Simulation summary

monoclinic In2B2AsBi3 (space group C2, #5); PBEsol; bulk modulus B0: 59 GPa
orthorhombic Zn2Ni2Sr (space group Fmmm, #69); PBEsol+DMFT; highest long-lived on-site d-electron moment in the paramagnetic (PM) phase: 0.057 μB; largest equal-time local magnetic moment of any d shell: 0.879 μB; ratio of the quasiparticle effective mass to the band mass: 1.255
O1-nickel dioxide, shear strain of +2.4% between the [1-100] and [0001] directions; TM; theoretical bandgap energy: 1.19 eV
Zn2Si2PAs3 (space group C2), +3% biaxial strain in the (001) plane, other dimensions held; PBEsol (remark: without LO-TO splitting); highest Γ-point phonon frequency: 408 cm-1